Task: estimate the DFT-r2SCAN result for NpCu2Ge2 (I4/mmm).
Answer: states at the Fermi level 0.26 per eV per atom

Q: What does DFT-r2SCAN give for Pd3GaO6 (Cmmm, no. 65)?
A: The largest spin moment within a sphere is 0.21 μB.

Q: What does DFT-r2SCAN give for Ti8AlSb2 (C2/m)?
A: The quadrupole coupling size (Sb) is 78.9 MHz and the highest NQR line (Sb) is 23.5 MHz.

Task: estimate the DFT-r2SCAN result for Sc5NiTe2 (Pbam, no. 55).
Answer: largest spin moment within a sphere 0.48 μB and best other order less best altermagnet -3.6 meV per magnetic atom

Q: What does r²SCAN+rVV10 give for C12H10Cl2N2Zn (P-1, no. 2)?
A: The hole mass (along a) is 1.2 m_e and the hole mass (at 25° from [01−1]) is 15 m_e.

Q: What does DFT-r2SCAN give for Fe2P-type CoNiP?
A: The resistivity times mean free path along worst axis is 36.1 ×10⁻¹⁶ Ω m².

Task: estimate the DFT-r2SCAN result for Mg3Rh4Ga (R-3m).
Answer: interband ε2 (3 eV) 9.9 and interband ε2 (5 eV) 6.8

Q: What does DFT-r2SCAN give for ordered Ba0.5Sr0.5CuAs2 (Amm2, no. 38)?
A: The states at the Fermi level is 0.27 per eV per atom.

Q: What does DFT-HSE06 give for Ca3MgSe4 (P4/mmm, no. 123)?
A: The theoretical band gap is 2.95 eV.

Q: What does DFT-r2SCAN give for Sc2TiRh5Si2 (P4/mbm)?
A: The resistivity times mean free path along worst axis is 70.2 ×10⁻¹⁶ Ω m².

Q: What does DFT-r2SCAN give for BiPdSnO6 (P-31c, no. 163)?
A: The states at the Fermi level per eV per atom of its element (Bi 6s) is 0.56, the states at the Fermi level per eV per atom of its element (Bi 6p) is 0.030, the states at the Fermi level per eV per atom of its element (Pd 4d) is 0.43, the states at the Fermi level per eV per atom of its element (Sn 5s) is 0.021, the states at the Fermi level per eV per atom of its element (Sn 5p) is 0.047 and the states at the Fermi level per eV per atom of its element (O 2p) is 0.37.

Q: What does DFT-r2SCAN give for Ag5Au6 (C2/m, no. 12)?
A: The unscreened plasma energy of free electrons is 6.80 eV, the least unscreened plasma energy over polarisations is 6.07 eV, the plasmonic quality −ε1/ε2 at 633 nm is 3.0, the sunlight absorbed by an opaque piece is 21 %, the daylight through a 10 nm film is 52 % and the width of hyperbolic range is 0.00 eV.

Q: What does DFT-r2SCAN give for Ca3B2N4 (Pnnm)?
A: The elastic constant (C11) is 195 GPa, the elastic constant (C12) is 45.0 GPa, the elastic constant (C13) is 48.7 GPa, the elastic constant (C22) is 156 GPa, the elastic constant (C23) is 78.9 GPa and the elastic constant (C33) is 144 GPa.

Q: What does DFT-r2SCAN give for Sc2ZrIr (Pnma, no. 62)?
A: The interband ε2 (3 eV) is 12 and the interband ε2 (5 eV) is 7.9.

Task: estimate the DFT-r2SCAN result for CoGaGe (F-43m, no. 216).
Answer: wavelength (dip in reflectance) 580 nm and reflectance (dip in reflectance) 43 %

Task: estimate the r²SCAN+U result for MnNpCl5 (C2/c, no. 15).
Answer: band centre from the valence band top (filled shells, Cl 3p) -3.20 eV

Task: estimate the DFT-r2SCAN result for Ru2Rh3Pt3 (Immm).
Answer: states at the Fermi level per eV per atom of its element (Ru 4d) 1.00, states at the Fermi level per eV per atom of its element (Rh 4d) 1.12 and states at the Fermi level per eV per atom of its element (Pt 5d) 0.70

Task: estimate the r²SCAN+rVV10 result for In2HfI6 (R-3, no. 148).
Answer: volume 39.8 Å³/atom

Q: What does r²SCAN+rVV10 shifted to the HSE06 gap give for Cs2Be2S3 (C2/c, no. 15)?
A: The refractive index at 589 nm (at 8° from c) is 1.87, the refractive index at 589 nm (along b) is 1.93 and the refractive index at 589 nm (nearly perpendicular to the bc plane) is 1.97.

Task: estimate the r²SCAN+rVV10 result for C5H8O5Zn (P21/c, no. 14).
Answer: bulk modulus 26 GPa

Q: What does DFT-r2SCAN give for Mg7Pd2Zn2 (C2/m)?
A: The elastic constant (C11) is 119 GPa, the elastic constant (C12) is 45.6 GPa, the elastic constant (C13) is 26.7 GPa, the elastic constant (C22) is 101 GPa, the elastic constant (C23) is 46.3 GPa and the elastic constant (C33) is 126 GPa.

Task: estimate the DFT-r2SCAN result for Sr2RhZn3 (Pmm2, no. 25).
Answer: field gradient Vzz (Rh) 2.46 ×10²¹ V/m² and field gradient's asymmetry (Rh) 0.50

Task: estimate the DFT-r2SCAN result for MnRhCuZn (I-4m2, no. 119).
Answer: electrons per atom (filled shells, Zn 3d) 10 and band centre from the Fermi level (filled shells, Zn 3d) -7.59 eV

Task: estimate the r²SCAN+U result for CoRhTeO6 (P-31c, no. 163).
Answer: electrons per atom (filled shells, Co 3d) 7.1, band centre from the Fermi level (filled shells, Co 3d) -3.06 eV, electrons per atom (filled shells, Rh 4d) 7.0, band centre from the Fermi level (filled shells, Rh 4d) -3.06 eV, electrons per atom (filled shells, Te 5s) 0.8 and band centre from the Fermi level (filled shells, Te 5s) -10.26 eV